DFT (r2SCAN) gives the (120) surface of K6Si10O23 (space group Amm2) a surface energy of 1.15 J/m².
r2SCAN with the coupling to phonons gives Li4YP2 (space group No. 166) a Sommerfeld coefficient γ in r2SCAN, with any correction for spin-orbit coupling of 4.75 mJ/(mol K²).
DFT (r2SCAN) predicts that 2H-AgGaO2 (space group P63/mmc) has a net magnetic moment of 0.00 μB per atom.
Measurements on GaAs (F-43m) find a thermal conductivity of 46 W/(m K) (high resistivity). Boltzmann equation in PBEsol predicts that zinc-blende GaAs (space group F-43m) (temperature: 300) has a mean lattice thermal conductivity at 300 K by the Boltzmann equation in PBEsol of 38.03 W/(m K), a lattice thermal conductivity in its worst direction at 300 K by the Boltzmann equation in PBEsol of 38.03 W/(m K), a ratio of the best direction's lattice thermal conductivity to the worst's at 300 K by the Boltzmann equation in PBEsol of 1.00, a mean width of the phonons, as a share of their frequency, at 300 K by the Boltzmann equation in PBEsol of 0.68 % and a share of the lattice thermal conductivity that is tunnelling between modes at 300 K by the Boltzmann equation in PBEsol of 0.38 %.